Computed values

In₂O₃ (110) (Ia-3) with an Al (100) (Fm-3m) overlayer by r2SCAN+rVV10 with HSE06 band edges (remark: this method failed a lab check: a barrier's change between two metals on one substrate) → Schottky barrier height for electrons -0.549 eV, Schottky barrier height for holes 3.15 eV